DFT results

With HISS, we obtain for near-interface oxygen vacancy in a-HfO2/a-In3GaZn2O8 (site with 1 Ga, 1 Hf and 1 Zn neighbors in amorphous In3GaZn2O8, 0.5 Å away from interface 1) (remark: one site in one model; shallow levels aren't counted; a lower structure may be missing) a stable charge with the Fermi level at the VBM of amorphous In3GaZn2O8 of 2 e and a stable charge with the Fermi level at the CBM of amorphous In3GaZn2O8 of 0.00 e.

With r²SCAN, we obtain for O vacancy with added S near the amorphous Al2O3/amorphous In3GaZn2O8 interface (0.4 Å from interface 1 on the amorphous In3GaZn2O8 side) (remark: one site in one model; shallow levels aren't counted; the passivant doesn't stay bonded at the defect; includes a wider rearrangement of the stack) a stable charge with the Fermi level at the VBM of amorphous In3GaZn2O8 of 4 e and a stable charge with the Fermi level at the CBM of amorphous In3GaZn2O8 of 0.00 e.